DFT results

With r²SCAN+rVV10//rev-vdW-DF2, we obtain for COOH adsorbed on Ru(0001) precovered with 1.3 PhEt per nm² (1.59 nm² cell, PhEt: ethylbenzene) (remark: the same calculation in rev-vdW-DF2 missed its lab check on clean surfaces) an energy of formation from H2O(g), CH4(g) and H2(g) of 0.81 eV.
With r²SCAN+rVV10//rev-vdW-DF2, we obtain for CCHC(ads) on Rh(211) (remark: the same calculation in rev-vdW-DF2 missed its lab check; the slab's lower magnetic state isn't used) a formation energy ΔEf with respect to gaseous CH4 and H2 of 3.59 eV.
With rev-vdW-DF2, we obtain for Mo(cyclo[C(CH2)CHCHCHCHCH]) adspecies on the (110) surface of molybdenum (remark: this method missed its lab check) an E_f [reference phases: Mo(s), CH4(g), H2(g)] of 5.40 eV.
With HSE06, we obtain for N on O's site in amorphous InGaZnO4 of low density (5.53 g/cm³) (at an O site originally bonded to Ga at 1.87 Å, In at 2.11 Å, In at 2.24 Å, In at 2.42 Å, Fermi level at the conduction band minimum, against ½N2 and ½O2) (remark: a learned potential made the glass; not checked against measurements, and a related check on crystals missed; one site in one model) an energy of formation for charge state -1 of 3.84 eV.
With rev-vdW-DF2, we obtain for IrO(CH2CHCHCH2)(ads) on Ir(211) (remark: this method missed its lab check) a formation energy relative to Ir(s), CH4(g), H2O(g) and H2(g) of 2.38 eV.
With RPBE//rev-vdW-DF2, we obtain for Al(dmap) adsorbed on Al-terminated θ-CuAl2(001) precovered with 10.9 O per nm² (1.46 nm² cell, dmap: 1-dimethylamino-2-propoxide) (remark: the same calculation in rev-vdW-DF2 missed its lab check on clean surfaces; the surface itself rearranges; the layer rearranges into a lower form than its reference; the layer has a lower arrangement that the search missed; may include a further rebuilding of the surface) a formation energy referenced to solid Al and gas-phase CH4, H2O, NH3 and H2 of 3.22 eV and a ΔΔE_ads vs. clean surface (positive = weaker binding) of -1.33 eV.